DFT results

r2SCAN+U+rVV10 predicts that TlFeBr4 (#52) has a magnetic moment of 0.0 μB/atom. r2SCAN+U predicts that Ca2MnAl2Si4BO16 (#2) has a magnetic moment of 0.0 μB/atom. r2SCAN+U gives Li2Fe3SbO8 (P63mc) a magnetic moment of 0.0 μB/atom. r2SCAN meta-GGA gives GdZn3As3 (#194) a magnetic moment of 0.0 μB/atom.